Formula & Symmetry & Theory & Elastic shear modulus [GPa] & Tensile modulus [GPa] \\
\hline
ScAl$_{3}$C$_{3}$ & #194 & r²SCAN & 151 & 352 \\
Cs$_{2}$Ta(O$_{2}$)F$_{5}$ & #1 & r²SCAN+rVV10 & 10 & 28 \\
KNaCaLu$_{4}$O$_{8}$ & #11 & r²SCAN & 28 & 75 \\
Sr2CeZrO6 & P21/c & r²SCAN & 66 & 171 \\